First-principles data

formula, space group, case, theory, result
In3La5 (101), I4/mcm, 13.8 Å thick, r2SCAN, specific surface energy 0.83 J m-2
IrGaAl4, I41/amd, "(010) surface, 10.5 Å film", r²SCAN+rVV10+SOC, "near-Fermi-level density of states (DOS, window half-width ≈ 0.2 eV) 0.367 states/eV per atom"